Calculated properties

crystal; symmetry; functional; remark; formation energy [eV atom⁻¹]
orthorhombic Zn4CdS3Te2; Imm2; MACE-MPA-0+D3(BJ) (machine-learned potential); -; -0.59
triclinic GaIn3K4S8; P1; WC; doubtful: it includes the strain energy of another functional's geometry; -1.03
ScTi4Rh5; P4/mmm; hybrid DFT (HSE06); doubtful: it includes the strain energy of another functional's geometry; -0.97
tetragonal In5Co; I4/mcm; WC; doubtful: it includes the strain energy of another functional's geometry; 0.07